DFT results

formula; case; method; remark; result
NO adsorbed on bare Ni(111); coverage 1.20 per nm², intact; vdW-DF2; -; shortest bond from adsorbate N to surface Ni 1.91 Å
NO adsorbed on bare NiSi(010), in the setting Pnma, whose b is the shortest axis; coverage 0.89 per nm², intact; r²SCAN+rVV10; "the thin slab distorts; the surface is metastable, as it has a lower form; at best metastable, as a reacted form is lower in r2SCAN+rVV10"; "shortest bond from adsorbate N to surface Ni 1.91 Å; shortest bond from adsorbate N to surface Si 1.77 Å; shortest bond from adsorbate O to surface Si 1.69 Å; largest N-O bond length change upon adsorption 0.310 Å"
SiI2N(C(CH3)(NCH3))(CH3) adsorbed on Ni-terminated δ-Ni2Si(100) (axes b < a < c); -; rev-vdW-DF2; some starts fell apart, so it may be short-lived; "shortest N–Ni bond length between adsorbate and surface 1.96 Å; shortest Si–Ni bond length between adsorbate and surface 2.19 Å; shortest I–Ni bond length between adsorbate and surface 2.61 Å; longest intra-adsorbate C-N bond length 1.50 Å; C–C bond length in the adsorbate 1.51 Å; r(N–Si) within the adsorbate 1.91 Å"